When an O atom (bonded to 1 In and 2 Ga; 3.23 Å from the defect) at an O vacancy holding one H (charge -1; as H on metal; the missing O was bonded to 1 In and 2 Ga; nearest metals Ga at 1.5 Å, Ga at 1.7 Å, In at 2.7 Å, Zn at 3.1 Å and In at 3.5 Å) in amorphous In-Ga-Zn-O (In:Ga:Zn = 1:3:2) is calculated with r2SCAN (remark: such values missed their lab check; a learned potential made the glass; metals trap two of the electrons, and in HSE06 such forms are almost never as stable as charge +1), the oxygen-17 quadrupolar coupling C_Q is 6.08 MHz and the asymmetry parameter of the nuclear quadrupole interaction is 0.24. When the Pt interstitial (Pt_i) in alpha-Al2O3 (R-3c) is calculated with r2SCAN (remark: this charge state isn't settled), the nearest-neighbour Pt–O distance, charge state +4 is 1.98 Å, the nearest-neighbour Pt–O distance, charge state +3 is 2.00 Å, the nearest-neighbour Pt–O distance, charge state +2 is 2.13 Å, the nearest-neighbour Pt–O distance, charge state +1 is 2.03 Å, the nearest-neighbour Pt–O distance, charge state 0 is 1.96 Å and the nearest-neighbour Pt–Al distance, charge state -2 is 2.23 Å. We ran PBEsol ΔSCF on r²SCAN+rVV10 geometries on a surface Ru atom (bonded to H, 6 Al and 4 Ru, and to C of the adsorbate; 0.1 Å above the adsorbate-free surface's top heavy atom) beside reacted SiHMe3 (split into C2H6Si (on Ru), H (on Ru) and CH3 (on Ru)) on clean (110)-oriented RuAl surface (at a coverage of 1.00/nm²) (remark: its lab check passed, but had no case like this; its calibration, in a metal, may not carry over; other products may be lower) and found that its Ru 3d5/2 core-level binding energy (CLBE, Fermi-level reference, aligned to one measured peak) is 278.81 eV. We ran rev-vdW-DF2 on CH2CC adspecies on the Al termination of CuAl2(001) (theta phase) (remark: this method missed its lab check; the surface itself rearranges) and found that its formation energy referenced to gas-phase CH4 and H2 is 3.78 eV. When C on In's site in bixbyite In2O3 (Ia-3) (C2-symmetric In site, charge +1, C relaxed off the site, like an interstitial beside a vacancy, no free-carrier scattering) is calculated with PBEsol (partly with r²SCAN force constants) + T-matrix and Boltzmann transport (remark: the same calculation in r2SCAN missed its lab check on dopants that give free carriers; the defect's scattering is probably a little low; rough, as an atom is too loosely held to be harmonic), the κL at 300 K with 1 × 10¹⁷ defects/cm³ is 12.8 W m-1 K-1, the κ_lat(300 K) at a defect concentration of 1×10¹⁸ cm⁻³ is 12.7 W m-1 K-1, the lattice thermal conductivity at 300 K for a defect concentration of 1 × 10¹⁹ cm⁻³ is 11.9 W m-1 K-1 and the kph (300 K, defect conc. 1e20 cm⁻³) is 8.50 W m-1 K-1. When gaseous SnCl3(PMe3) (name: trichloro(trimethylphosphine)tin) is calculated with ωB97M-V//ωB97X-D3(BJ) (remark: not checked against measurements), the adiabatic ionization energy is 6.25 eV. When the reaction P-O + NH3 → P-NH2 + H-O of one molecule with one P-O bond in borophosphosilicate glass with a 3:2:14 molar ratio of boron to phosphorus to silicon (model composition Si28B6P4O75) (at one 1.58 Å bond picked for a low transition state and for a low product, with the attacked P bonded to 4 O, and the leaving O to 1 P and 1 Si at an angle of 122° to the bond, in the product) is calculated with r²SCAN+rVV10 (remark: the glass is a bond-switching model; other bonds change too), the q_Bader(attacked P) is 3.75 e, the AIM charge on the departing oxygen atom is -1.45 e, the Bader effective charge of the N atom originating from the molecule is -1.66 e and the QTAIM charge of the transferred H atom is 0.64 e. We ran r²SCAN ΔSCF on the N-Bi pair (N_i–Bi_Si) in Si (charge +2, atom: Si with 1 N at 1.74 Å, 2 Si at 2.32 Å and 1 Bi at 2.77 Å, 1.7 Å from the defect) (remark: such values missed their lab check; one k-point can split like atoms by about 0.3 eV; the frozen core may make Si's shifts 10 to 20% too large) and found that its Si 2p binding energy shift with respect to the pristine bulk is 1.63 eV, its initial-state term of ΔEB(Si 2p) (defective minus perfect crystal) is 1.59 eV and its screening contribution to the Si 2p binding-energy shift with respect to the pristine crystal is 0.04 eV. We ran binary-encounter-Bethe (BEB) theory on Hartree-Fock orbitals with an ωB97M-V threshold on gaseous LaHEt2 (name: diethylhydridolanthanum) (remark: not checked against measurements; Hartree-Fock's electronic state may differ from DFT's) and found that its total electron-impact ionization cross section at 50 eV is 17.9 Å², its total electron-impact ionization cross section at 70 eV is 18.4 Å², its total electron-impact ionization cross section at 100 eV is 17.5 Å², its total electron-impact ionization cross section at 200 eV is 13.4 Å², its total electron-impact ionization cross section at 500 eV is 7.69 Å² and its total electron-impact ionization cross section at 1000 eV is 4.61 Å². When the reaction C2H3O2* + H2 → AcOH + H* at a full inhibitor layer of acetic acid (bound by AcOH → C2H3O2* + ½ H2; 7.6 per nm²) on Ru (0001), bare (surface cell area 1.57 nm², p = 10 Pa) is calculated with transition-state theory on rev-vdW-DF2//r²SCAN+rVV10 (remark: r2SCAN+rVV10 missed its lab check on layers' densities and losses; includes a rearrangement of the surface), the log10 of the net turnover frequency in s⁻¹ at 150 °C, neglecting competing reactions is -14.6, the log10 of the net turnover frequency in s⁻¹ at 250 °C, neglecting competing reactions is -11.4, the log10 of the net turnover frequency in s⁻¹ at 350 °C, neglecting competing reactions is -9.1 and the log10 of the net turnover frequency in s⁻¹ at 450 °C, neglecting competing reactions is -7.5. We ran r²SCAN+rVV10 on an inhibitor layer of butyltrihydroxysilane (bound by Si(nBu)(OH)3 → SiC4H11O3* + ½ H2) on bare TiN(100) (1.78 nm² cell) (remark: this method missed its lab check on layers' densities and losses; its electronic state is in doubt) and found that its reaction energy per added molecule from 3.9 to 4.5 per nm² is -3.38 eV, its reaction energy per added molecule from 4.5 to 5 per nm² is -3.20 eV and its reaction energy per added molecule from 5 to 5.6 per nm² is -3.30 eV. We ran LAK on r²SCAN geometries on an O atom (bonded to 1 In, 1 Ga and 1 Zn; 2.66 Å from the defect) at interstitial H (charge +1; as a hydroxyl; nearest metals Ga at 2.4 Å, In at 2.6 Å, In at 2.6 Å, Zn at 2.7 Å and Zn at 2.9 Å) in amorphous In-Ga-Zn-O (In:Ga:Zn = 1:3:6) (remark: such values missed their lab check; a learned potential made the glass) and found that its oxygen-17 quadrupolar coupling C_Q is 4.70 MHz. When substitutional Ni (Ni_Ge) in Ge (overall spin moment 1 μB when the defect charge is -1, 2 μB when it is -2) is calculated with DD-r²SCAN (remark: the spin is unsure; such barriers missed their lab check, and real ones can be far lower), the classical electron capture barrier at charge -1 from the configuration coordinate diagram is 0.23 eV, the activation barrier for capture of an electron at charge -1, Marcus model is 0.30 eV and the ΔEb for h⁺ capture (Marcus), initial charge state -2 is 0.52 eV. We ran transition-state theory on PBE0-D3(BJ) on the gas-phase reaction Si(NMe2)4 + H2O → Si(NMe2)3(OH) + HNMe2 (remark: not checked against measurements; the barrier from the reactants' complex may be much higher) and found that its common logarithm of the pseudo-unimolecular rate constant in s⁻¹ at 200 °C with the co-reactant at 100 Pa is -9.1, its common logarithm of the pseudo-unimolecular rate constant in s⁻¹ at 300 °C with the co-reactant at 100 Pa is -7.1 and its common logarithm of the pseudo-unimolecular rate constant in s⁻¹ at 400 °C with the co-reactant at 100 Pa is -5.7. When Te(iPr)2 adsorbed on bare Cu(111) (molecular adsorbate, areal density 0.67 nm⁻²) is calculated with rev-vdW-DF2, the shortest Te_ads–Cu_surf bond distance is 2.59 Å. When a Ga atom (bonded to 4 O; 3.10 Å from the defect) at an O vacancy holding one H (charge -1; as H on metal; the missing O was bonded to 1 In and 2 Zn; nearest metals Zn at 1.6 Å, Zn at 1.9 Å, In at 2.0 Å, Zn at 3.0 Å and Zn at 3.1 Å) in amorphous In-Ga-Zn-O (In:Ga:Zn = 1:1:2) is calculated with HSE06 on r²SCAN geometries (remark: such values missed their lab check; a learned potential made the glass; it may ionize in a larger cell; metals trap two of the electrons, and in HSE06 such forms are almost never as stable as charge +1), the ⁷¹Ga quadrupolar coupling constant C_Q is 13.3 MHz. We ran ωB97M-V//ωB97X-D3(BJ) on dissociative electron attachment to gas-phase SbBr2(NH2) forming NH2⁻ and SbBr2 (remark: not checked against measurements) and found that its minimum energy thermochemically required for the reaction at 0 K is 2.10 eV. When CF adsorbed on α-quartz SiO2(0001) with 9.7 geminal silanols per nm² (coverage 0.70 per nm², intact) is calculated with r²SCAN+rVV10 (remark: at best metastable, as a reacted form is lower in r2SCAN+rVV10), the shortest C_ads–O_surf bond distance is 1.61 Å and the largest adsorption-induced change in C-F bond length is 0.056 Å. When Mn substitution for Mo at the (112)[1-10] symmetric tilt GB in C11b-type MoSi2 (most favorable segregation site, 1 solute per 0.82 nm²) is calculated with r2SCAN, the solute-to-nearest-Si distance for the Mn solute is 2.37 Å, the solute-to-nearest-Mo distance for the Mn solute is 3.09 Å, the Bader charge on the Mn solute atom is 0.20 e, the Hirshfeld magnetic moment of the Mn solute is 1.37 Bohr magnetons and the Voronoi atomic volume of segregated Mn is 13.6 Å³. When XeF2 adsorbed on hydroxylated hexagonal La2O3(0001), with 10.0 OH per nm² (coverage 0.83 per nm², intact) is calculated with rev-vdW-DF2//r²SCAN+rVV10 (remark: not checked against measurements; one of several forms of this termination; the surface is metastable, as it has a lower form; at best metastable, as a reacted form is lower in r2SCAN+rVV10), the adsorption energy E_ads (negative = exothermic) is -0.36 eV. When a surface Mo atom (bonded to 10 Mo, and to 2 Cl and Mo of the adsorbate; 0.1 Å above the adsorbate-free surface's top heavy atom) beside the adsorbed product of the step MoOCl4 → MoOCl3* + Cl* on bare (110)-oriented molybdenum surface (at a coverage of 0.89/nm²) is calculated with r²SCAN on r²SCAN+rVV10 geometries (remark: the product may have lower forms), the Bader atomic charge q(Mo) in the electronic ground state is 0.17 e and the QTAIM charge of Mo in the presence of the core hole, including the hole's charge is -0.26 e. When substitutional P on the In site in freestanding InSe monolayer is calculated with r²SCAN+rVV10 (remark: a lower bound, as the guest's own compounds aren't counted; not checked against measurements), the E_f(q=0) under In-rich conditions with black P as the P reference is 2.46 eV and the E_f(q=0) under Se-rich conditions with black P as the P reference is 1.26 eV. We ran harmonic transition-state theory on RPBE//rev-vdW-DF2 on decomposition of adsorbed CCHCC to adsorbed CCHC and adsorbed atomic carbon on the Rh(211) surface and found that its log10(kf/s⁻¹) at 200 °C is 4.0, its log10(kf/s⁻¹) at 300 °C is 5.7, its log10(kf/s⁻¹) at 400 °C is 6.8 and its log10(k_rev/s⁻¹) at 300 °C, per site at unit coverages is 0.0. We ran LAK on r²SCAN geometries on an O atom (bonded to 2 In and 2 Zn; 3.50 Å from the defect) at an O vacancy (charge +2; the missing O was bonded to 1 In and 3 Zn; nearest metals Zn at 2.1 Å, In at 2.2 Å, Zn at 2.3 Å, Zn at 2.4 Å and In at 3.4 Å) in indium zinc oxide (amorphous, 1 In per 3 Zn) (remark: such values missed their lab check; a learned potential made the glass; includes a lasting rearrangement of the glass) and found that its oxygen-17 quadrupolar coupling C_Q is -2.25 MHz.